Computed values

When the ordered InP₀.₅As₀.₅ (0 1 0) surface (space group Cm) (8.5 Å thick film) is calculated with DFT-PBEsol, the electron affinity is 4.02 eV.
When Sc₂Ag₂HfZrS₈ (space group C2/m) is calculated with DFT (LDA), the electron effective mass m* is 0.25 m₀.
We ran DFT-PBEsol on the point defect C_N (site 4 of 8) in NbMo₃N₄ (space group P3m1) (12.5% C doping) and found that its mean density of states in a window of roughly ±0.4 eV centred on E_F is 0.412 states/eV per atom.
When In substituting for Cu in CuAl2O4 (space group I41/amd) (1 in 4) is calculated with DFT-PBEsol, the a-axis lattice constant is 5.780 Å, the unit cell dimension c is 8.132 Å, the mean dopant–neighbour distance over the 4 closest atoms is 2.018 Å and the relative change in mean atomic volume is 2.842 %.
When CuGa2Te4 (space group I-42m) is calculated with DFT-r2SCAN, the atomic volume is 29.4 Å^3/atom.
We ran DFT-r2SCAN on the Mn₃Ga₂Al (1 0 0) surface (space group Cmmm) (5.7 Å thick film) and found that its surface energy σ is 1.38 J/m2.
We ran rVV10 on the point defect Sb_Se (next to 1 Mo and 2 Nb) in NbMo₃S₆Se₂ (space group Pm) (1 out of 4) and found that its mean density of states in a window of roughly ±0.4 eV centred on E_F is 0.270 states/eV per atom.
When the point defect Ga_Si (site 2 of 2) in Ti₅Si₄ (space group P4₁2₁2) (1 out of 16) is calculated with DFT-HSE06, the substitutional energy is 0.93 eV.
We ran DFT-PBEsol on the (100) surface of MgAg2SiTe4 (space group I-42m) (15.7 Å film) and found that its surface energy σ is 0.45 J/m2.
When the ordered Mg₀.₅Zn₀.₅Te (1 1 0) surface (space group I4̄2d) (20.0 Å thick film) is calculated with MS-PBEl, the electron affinity is 3.17 eV.
We ran r2SCAN+D3(BJ)-ATM+SOC on a two-dimensional crystal of ordered In₂S₁.₅Se₁.₅ (space group Pm) (1L) (remark: doubtful) and found that its electron affinity is 4.40 eV.
We ran SevenNet-0 (machine-learned potential) on the point defect Cu_Zn in Sc₂ZnO₄ (space group Fd3̄m) (1 out of 4) and found that its substitutional energy is 2.28 eV.
When the MgHf₂Ir₃ (1 1 0) surface (space group P4/mmm) (8.9 Å thick film) is calculated with DFT-r2SCAN, the electron work function is 4.45 eV.
When the point defect Pd_Se⁰ in Pd₈Zn₂Se (space group P4/mmm) (cell size N_atoms = 44) is calculated with BEEF-vdW, the mean density of states in a window of roughly ±0.4 eV centred on E_F is 0.777 states/eV per atom.
We ran DFT-HSE06 on the point defect V_In⁰ (6-fold site) in In₃Au₃PdSn₂ (space group P3m1) (36-atom cell, μ_i = μ_i(pure element)) (remark: doubtful: it includes the strain energy of another functional's geometry) and found that its E_form is 1.23 eV.
We ran r2SCAN+D4 on the ordered In₀.₇₅Ga₀.₂₅As (112̄0) surface (space group P3m1) (8.4 Å thick film) and found that its E_vac − E_VBM is 5.35 eV.
When the SnPtO₄ (0 1 0) surface (space group Cmmm) (9.9 Å thick film) is calculated with DFT-HSE06, the theoretical minimum direct energy gap is 0.586 eV.
We ran DFT-HSE06 on the Th₂NBiO (1 0 0) surface (space group I4̄m2) (4.1 Å thick film) and found that its theoretical E_gap is 0.65 eV.
We ran DFT-HSE06 on the Mg₃Rh₂Zn₄ (1 0 0) surface (space group C2/m) (12.5 Å thick film) (remark: doubtful: it includes the strain energy of another functional's geometry) and found that its surface energy σ is 1.44 J/m2.
We ran DFT-r2SCAN on the point defect V_Cl⁰ in rubidium hexachlorotechnetate(IV) (Rb₂TcCl₆) (space group Fm3̄m) (36-atom cell, μ_i = μ_i(pure element)) and found that its E_form is 2.04 eV.
When a two-dimensional crystal of La₂GeI₂ (space group P3̄m1) (2-layer stack) is calculated with PBEsol+D3, the theoretical E_gap is 0.29 eV.
We ran r2SCAN+D3(BJ) on the point defect As_Se (site 1 of 5) in HfSSe (space group P1) (1 out of 10) and found that its substitutional energy is 2.38 eV.
We ran DFT (LDA) on the (001) surface of MgB4 (space group Pnma) (3.7 Å film) (remark: doubtful: it includes the strain energy of another functional's geometry) and found that its surface energy σ is 2.36 J/m2.
When the SrPd₂Au₄ (1 0 0) surface (space group I4/mmm) (10.4 Å thick film) is calculated with DFT-PBEsol, the theoretical E_gap is 0.00 eV.
We ran DFT-r2SCAN on the (110) surface of Ru2RhAl3 (space group P4/mmm) (8.4 Å film) and found that its electron work function is 4.73 eV.
When Zr₃Ti₃Ge₂Si (space group P6̄2m) is calculated with DFT-PBEsol, the lowest q = 0 optical phonon frequency ν_opt (minus sign if imaginary) is 142.8 1/cm.
When the point defect V_In⁰ in ordered Mg₂.₅Zn₀.₅In (space group C2/m) (cell size N_atoms = 32) is calculated with SCAN+rVV10, the mean density of states in a window of roughly ±0.4 eV centred on E_F is 0.382 states/eV per atom.
We ran rev-vdW-DF2 on the arsenopyrite-type rhodium diphosphide (1 0 0) surface (space group P2₁/c) (5.3 Å thick film) (remark: doubtful: it includes the strain energy of another functional's geometry) and found that its surface energy σ is 1.42 J/m2.
When the (010) surface of BeCdSe2 (space group Pmc21) (13.9 Å film) is calculated with DFT-r2SCAN, the electron affinity is 3.47 eV.
We ran rev-vdW-DF2 on WMoGe₂Si₂ (space group P4/mmm) (remark: doubtful: it includes the strain energy of another functional's geometry) and found that its heat of formation is -0.08 eV per atom.
We ran EAM (force field) on Fe₂Co₇Al₃ (space group Immm) and found that its atomic volume is 12.1 Å^3/atom.
When Y21Se13Cl (space group P3) is calculated with DFT-PBEsol, the mean density of states in a window of roughly ±0.4 eV centred on E_F is 0.718 states/eV per atom.